First-principles data

Task: estimate the DFT-PBEsol result for Zn2Mg2STe3 [Cm, monoclinic].
Answer: computed Eg^dir 1.065 eV

Q: What does DFT-HSE06 give for ZnMgS2 [P4/mmm]?
A: The computed Eg^dir is 1.920 eV.